DFT results

Formula; Symmetry; Case; Theory; Remark; Result
Ru; P63/mmc; -; GGA-PBEsol; doubtful; density of states within about 0.2 eV of the Fermi energy 1.030 states/eV per atom
hexagonal Bi2GaInSe6; #187; -; GGA-PBEsol; doubtful; density of states within about 0.2 eV of the Fermi energy 0.094 states/eV per atom
MoCrC2Se2; P2/m; -; LDA; -; density of states within about 0.2 eV of the Fermi energy 0.474 states/eV per atom
Cd2STe; R-3m; -; GGA-PBEsol; -; "density of states within about 0.2 eV of the Fermi energy 0.251 states/eV per atom; ⟨v_F⟩ 5.404 10⁵ m/s; G_Hill 26.05 GPa; VRH Young's modulus 69.23 GPa; C11 98.46 GPa; C12 49.98 GPa"
trigonal Ge2InSbTe5; #156; -1.6% uniaxial strain along [1-100]; r²SCAN; -; density of states within about 0.2 eV of the Fermi energy 0.272 states/eV per atom
orthorhombic CdCuO4Sn2; #25; at 6 GPa; r²SCAN+rVV10; -; density of states within about 0.2 eV of the Fermi energy 0.466 states/eV per atom
orthorhombic IrO4Ru; #65; -2.25% biaxial strain in the (100) plane; LDA; -; density of states within about 0.2 eV of the Fermi energy 0.471 states/eV per atom
S3SeSnTa; -; two-dimensional structure; r²SCAN; -; density of states within about 0.2 eV of the Fermi energy 0.381 states/eV per atom
monoclinic Al4Ge4LuSr; #10; -; WC; -; density of states within about 0.2 eV of the Fermi energy 0.209 states/eV per atom
trigonal C3Ge3Si2; #156; -; r²SCAN; -; density of states within about 0.2 eV of the Fermi energy 0.247 states/eV per atom
anti-ThCr2Si2-type BiEr2O2; #139; at 8 GPa; GGA-PBEsol; doubtful; density of states within about 0.2 eV of the Fermi energy 2.633 states/eV per atom
hexagonal MoS2Se2Ti; #187; -3% biaxial strain in the (0001) plane; PBE+D3(BJ); -; "density of states within about 0.2 eV of the Fermi energy 0.289 states/eV per atom; strain energy E_s 20.07 meV per atom; ⟨σ_∥⟩ (tension positive) -5.682 GPa"